Calculated properties

[GGA-PBEsol] CaCu2Si (R-3m), (10-10) slab, 3.5 Å film: E_vac − EF = 3.34 eV
[WC] Nb2CrRuN2 (P4mm), (110) slab, 8.5 Å film: E_vac − EF = 3.65 eV
[GGA-PBEsol] NdSeF (P4/nmm), (100) slab, 4.0 Å film: E_vac − EF = 5.28 eV
[r²SCAN+D3(BJ)] TaMoSe4 (Pmma), 2D sheet, 4 layers: E_vac − EF = 5.63 eV
[r²SCAN] NbW5Mo4 (P4/mmm), (110) surface, 4.5 Å film: E_vac − EF = 4.57 eV
[HSE] LaSnO, slab model of the (100) surface, about 10 Å thick (on the ordered crystal's own axes), with Lu for the outermost La: E_vac − EF = 3.40 eV
[MS1] ZrWSi, (001) film, about 8 Å thick (on the ordered crystal's own axes), with Hf for the outermost Zr: E_vac − EF = 4.29 eV
[HSE03+SOC] BaIrIn2 (Cmcm), (001) surface, 16.1 Å film: E_vac − EF = 3.51 eV
[MS0] Mg2LaAs2 (P-3m1), (10-11) slab, 10.0 Å film: E_vac − EF = 4.41 eV
[WC] Cu3Si (Pm-3m), (111) slab, 10.4 Å film: E_vac − EF = 4.86 eV
[v2-sregTM] MgYPt2Si2 (P-3m1), (11-20) slab, 10.5 Å film: E_vac − EF = 4.26 eV
[GGA-PBEsol] Ag2CuSbTe4 (I-42m), (100) slab, 15.5 Å film: E_vac − EF = 4.85 eV